First-principles data

triclinic CoSb3C8N8H20F24 (P1, #1)
functional: r2SCAN+rVV10
ΔE_f: -1.19 eV per atom

TaNi6Ga (P4/mmm)
functional: r²SCAN
ΔE_f: -0.34 eV per atom

rhombohedral Hf4N3 (R3m, #160)
functional: LDA
ΔE_f: -1.81 eV per atom

CuInSe2 (P-4m2)
functional: r2SCAN+rVV10
ΔE_f: -0.54 eV per atom
experiment: CuInSe2 (I-42d): formation enthalpy -200 kJ/mol

tetragonal ZrTa3C4 (I4/mmm, #139)
functional: r²SCAN
ΔE_f: -0.78 eV per atom

monoclinic Cu2CdGeTeSe3 (Cm, #8)
functional: r²SCAN
ΔE_f: -0.36 eV per atom

orthorhombic NbMnIr (Imma, #74)
functional: r²SCAN
ΔE_f: -0.43 eV per atom

HgCd2SeS2 (Imm2)
functional: r2SCAN+rVV10
ΔE_f: -0.58 eV per atom

orthorhombic YNi2Ga5 (Immm, #71)
functional: r²SCAN
ΔE_f: -0.51 eV per atom

monoclinic BaMnGaF7 (C2/c, #15)
functional: r²SCAN
ΔE_f: -3.34 eV per atom

cubic Ba6Ga7O16 (I-43d, #220)
functional: r²SCAN
ΔE_f: -2.46 eV per atom

monoclinic Fe3CoGa (Cm, #8)
functional: r²SCAN
ΔE_f: -0.12 eV per atom

cubic NiSnS (P2_13, #198)
functional: r2SCAN+rVV10
ΔE_f: -0.46 eV per atom

Cr2TeO6 (P42/mnm)
functional: r2SCAN+rVV10
ΔE_f: -1.95 eV per atom

tetragonal Rb4SiTe4 (P4_2/nmc, #137)
functional: r2SCAN+rVV10
ΔE_f: -0.98 eV per atom

hexagonal Lu2OsIr3 (P6_3/mmc, #194)
functional: r2SCAN+rVV10
ΔE_f: -0.77 eV per atom